Computed values

We ran r2SCAN on a Pt-on-Ga substitution (PtGa) in ordered Ga₀.₁₂₅Al₀.₈₇₅N (space group #8) (ordered alloy) and found that its r_min(Pt–N), charge state q = +3 is 1.94 Å, its Pt off-site displacement, q = +3 is 0.13 Å, its r_min(Pt–N), charge state q = +2 is 1.99 Å, its Pt off-site displacement, q = +2 is 0.16 Å, its r_min(Pt–N), charge state q = +1 is 2.04 Å and its Pt off-site displacement, q = +1 is 0.10 Å.